- Ca2 Sn1 Te3 (P-3m1): DFT (LDA) mean electron effective mass 0.20 m_e
- Ag2 Pb1 S4 Zn1 (I-4): HISS mean electron effective mass 0.18 m_e
- Ag2 Ge1 S4 Zn1 (Pc): PBEsol+D3(BJ) mean electron effective mass 0.16 m_e
- Ir3 P4 Rh1 S4 (R3): DFT-PBEsol mean electron effective mass 0.58 m_e
- CsCaCO3F (P-6m2): DFT-PBEsol mean electron effective mass 0.51 m_e
- As4 Ca3 Ga2 (C2/c): MGGAC mean electron effective mass 0.43 m_e
- Ga5 P4 Sb1 (Imm2): DFT-r2SCAN (remark: doubtful) mean electron effective mass 0.30 m_e
- HgZn4Se4Te (Imm2): DFT-PBEsol (remark: doubtful: the gap is so narrow that the bands may be inverted) mean electron effective mass 0.05 m_e
- Au1 I4 Rb3 (Cmmm): DFT-PBEsol mean electron effective mass 0.41 m_e
- Au4 Br1 Cl1 K4 Rb2 (I-4m2): DFT-PBEsol (remark: doubtful: the gap is so narrow that the bands may be inverted) mean electron effective mass 0.32 m_e
- O8 Ta2 W1 (Cm): DFT-PBEsol mean electron effective mass 0.93 m_e
- As2 Ba1 O8 Ti1 (P-3): rMS-RPBEl mean electron effective mass 2.21 m_e
- S1 Si2 Te3 (Cm): HSE06+D3(BJ) mean electron effective mass 0.41 m_e
- Cs1 Fr1 In2 S4 (C2): DFT-r2SCAN mean electron effective mass 0.33 m_e
- SOBr2 (P21/m): PBEsol+D3 (remark: doubtful: it relaxed to a cell whose proportions differ from the given one's by over 8%) mean electron effective mass 1.55 m_e
- LaH2Br (R-3m): r²SCAN+D3(BJ) mean electron effective mass 2.49 m_e